First-principles data

Formula, Symmetry, Theory, avg. screening shift (Pd 3d5/2) [eV]
Sc2PdGe3, P63/mmc, r2SCAN, 0.70
Sc2PdSi3, P63/mmc, r2SCAN, 0.75